Simulation summary

| Compound | Case | Method | Closest O(ads)–Mo(surf) contact [angstrom] | Maximum O–C bond distance in the adsorbate [angstrom] | Adsorbate C–H bond length [angstrom] |
|---|---|---|---|---|---|
| HCOO on F/Mo(321) at an F precoverage of 10.8 atoms/nm² | slab area 1.11 × 10⁻¹⁴ cm² per cell | rev-vdW-DF2 | 2.16 | 1.27 | 1.10 |